Simulation summary

## Ni2SiTe4 [No. 11]
r²SCAN+rVV10 results
volume: 24.5 A^3/atom

## BaHfSe3 [Pnma]
r²SCANh results
calculated band-gap energy: 1.73 eV